When the reaction CCHC(C)CHCHCC* → CCHCCHCHCC* + C* on Ru(0001) is calculated with optB88-vdW//rev-vdW-DF2 (remark: the same calculation in rev-vdW-DF2 missed its lab check), the activation barrier relative to the adsorbed reactant is 1.10 eV.
When the bond-breaking step that turns adsorbed CH$_3$CCHCCH$_3$ into adsorbed CH$_3$CCHCCH$_2$ plus hydrogen adatom on Co/Si-terminated CoSi(100) is calculated with rev-vdW-DF2 (remark: this method missed its lab check), the activation barrier relative to the adsorbed reactant is 0.42 eV.
We ran r2SCAN+rVV10//rev-vdW-DF2 on the decomposition of surface-bound CH$_3$CH$_2$C to surface-bound CH$_3$CHC and hydrogen adatom on Rh(111) (remark: the same calculation in rev-vdW-DF2 missed its lab check; the slab's lower magnetic state isn't used) and found that its activation barrier relative to the adsorbed reactant is 0.71 eV.
When the decomposition of surface-bound MoO$_2$I$_2$ to surface-bound MoOI$_2$ and oxygen adatom on Mo(111) is calculated with RPBE//rev-vdW-DF2 (remark: a bond is so stretched that an adsorbate may be little more than its pieces; it probably has a faster way to split), the activation barrier relative to the adsorbed reactant is 0.50 eV.